First-principles data

With HSE06 on r2SCAN geometries, we obtain for an H atom (neighbours Ga at 1.66 Å (which has 4 O), Ga at 1.83 Å (4 O); nearest O at 2.38 and 2.40 Å) at an O vacancy holding one H (charge -1; as H on metal; the missing O was bonded to 2 Ga and 1 Zn; nearest metals Ga at 1.4 Å, Zn at 1.9 Å, Ga at 2.3 Å, Ga at 3.0 Å and Zn at 3.4 Å) in amorphous InGaZnO4 (remark: such values missed their lab check, which had only other elements; a learned potential made the glass; it may ionize in a larger cell; metals trap two of the electrons, and in HSE06 such forms are almost never as stable as charge +1) a ²H NMR quadrupolar coupling parameter C_Q of 0.051 MHz and an asymmetry parameter η of the electric field gradient tensor of 0.73.

With r2SCAN+rVV10, we obtain for Se_i within the layer of freestanding monolayer WSe2 (2H phase) under a biaxial tensile strain of 4% (remark: depends on the cell's size; the same atoms are lower as another defect; such values missed their lab check) a (0/−) CTL above the VBM of 1.33 eV, a (0/−) CTL below the CBM of -0.21 eV and a (0/-1) transition level referenced to vacuum of -4.08 eV.

Calculations on Mg-Ge co-doped h-BN-like GaN (25% Mg, 25% Ge of cation sites), constrained to be planar (zero external stress, random alloy modelled by one Ga24Mg12Ge12N48 SQS) with r²SCAN (remark: not checked against measurements) yield a ΔE vs. wurtzite (B4) of 386.9 meV per formula unit.

With HSE06 ΔSCF, we obtain for an added F atom (bonded to 1 Al at 1.70 Å; 0.9 Å into the amorphous Al2O3 from the interface) at an As dangling bond (backed by one As, one Ga and one In) with added F (charge -2; at the interface) in a stack of Al2O3 on As-terminated In0.5Ga0.5As(001) (remark: atoms' shifts narrowly missed their lab check; one small model of the interface; the alloy is an ordered stand-in; the passivant doesn't stay bonded at the defect; the defect has rebonded away from its first site) a F 1s BE referenced to the In0.5Ga0.5As VBM (calibrated to a single experimental peak) of 682.99 eV.

Calculations on the aqueous conversion of [Co(C3H4N2)2(OH)(H2O)3]⁺ (octahedral, quartet, ligand bound by 2 ring N, protonated at ring N ×2) to [Co(C3H4N2)2(OH)(H2O)2]⁺ (trigonal bipyramidal, quartet, ligand bound by 2 ring N, protonated at ring N ×2) (balanced by liquid water; ligand, in any protonation state: pyrazole) with ωB97M-V/SMD//B3LYP-D4 with no outer waters (remark: not checked against measurements) yield a standard ΔG at 25 °C of 1.6 kJ/mol.

With G0W0@ωB97X-D3(BJ)//ωB97X-D3(BJ), we obtain for gaseous OsBr4 (name: osmium tetrabromide) (remark: not checked against measurements; a ground state's spin is unsure) a binding energy of occupied level 7, counted from the highest, with levels of like energy grouped of 24.3 eV and a binding energy of occupied level 8, counted from the highest, with levels of like energy grouped of 24.7 eV.

Calculations on a Sn atom (in C6H18N3Sn; bonded to 3 N) of reacted Sn(NMe2)4 (split into C6H18N3Sn (on Ge) and C2H6N (on Ge)) on clean Ge(100)-p(2×2) with buckled dimers (0.78 nm⁻² coverage) with PBEsol ΔSCF on r2SCAN+rVV10 geometries (remark: its lab check passed, but had no case like this; its calibration, in a metal, may not carry over; other products may be lower) yield a Sn 3d5/2 core ionization energy (relative to the vacuum level of the surface with no adsorbate, calibrated using one experimental peak) of 490.68 eV.

Calculations on Cu on Mg's site in MgZnSe2 (space group P-4m2) (an ordered alloy) with r2SCAN+rVV10 with HSE06 band edges (remark: such peaks were too low in GaN; this method missed its lab check on levels) yield an emission maximum assuming radiative electron capture by a center of charge 0 of 1.49 eV.

Calculations on the reaction CH3CH2I* → C2H5* + I* on Mo(110) precovered with 5.3 Br per nm² (1.12 nm² cell) with harmonic transition-state theory on RPBE//rev-vdW-DF2 (remark: the layer rearranges into a higher form than its reference, and a lower one may exist) yield a log10 of the backward rate constant in site⁻¹ s⁻¹ at 300 °C and unit coverages of 2.1.

With r2SCAN molecular dynamics, we obtain for the recoil ejection of HfF4 from the surface of rearranged form of bare monoclinic HfO2(001), then modified (O replaced by 2 F: 5.7 per nm²) (kick along the outward normal to the group HfF4 as a whole with ligands that it shared with its neighbours, which has 3 Hf-O and 3 F-Hf bonds to the surface and whose Hf lies 1.69 Å below the highest atom, 1.06 nm² cell at 0 K) (remark: not checked against measurements) an estimated outward translational kinetic energy of emitted HfF4 far from the surface, given a recoil of 12.53 eV of 2.09 eV and an estimated outward translational kinetic energy of emitted HfF4 far from the surface, given a recoil of 15.24 eV of 5.33 eV.

Calculations on a Ge-for-C substitution in hexagonal V2AlC (space group P6_3/mmc, no. 194) with r²SCAN (remark: not checked against measurements) yield a defect formation energy of dissolved Ge, carbon chemical potential from diamond, Ge from its bulk of 5.12 eV.

Calculations on vacancy-mediated Cd diffusion in cubic ScAl (space group Pm-3m, no. 221) (Al-site species + V_Al pair, chemical-potential range cut off by elemental precipitation or spontaneous vacancies, stability against other compounds not imposed) with PBEsol on r2SCAN geometries (remark: the same calculation in r2SCAN missed its lab check; the whole cell distorts, so it may depend on the cell's size; an upper bound; diffusion in real samples may be far faster) yield an E_a for diffusion, equilibrium c_v, Sc-rich of 3.19 eV and an E_a for diffusion, equilibrium c_v, Al-rich of 4.12 eV.